Computed values

Task: estimate the r²SCAN+rVV10 result for CsMnPuS3 (space group #63).
Answer: effective hole mass parallel to a 0.45 m₀ and hole mass parallel to the c-axis 3.6 m₀

Q: What does r²SCAN+rVV10 give for KMgAuSe2 (space group Cmme)?
A: The atomic volume is 26.5 Å³/atom.

Q: What does r²SCAN+rVV10 give for InSbSe (space group #6)?
A: The electron effective mass m* is 0.36 m₀.

Q: What does r²SCAN+rVV10 give for C6H4Cl2CuN2 (space group P21/c)?
A: The ⟨q_Bader⟩(Cu) is 1.04 e, the ⟨q_Bader⟩(C) is 0.35 e, the ⟨q_Bader⟩(N) is -1.28 e, the ⟨q_Bader⟩(H) is 0.14 e and the ⟨q_Bader⟩(Cl) is -0.59 e.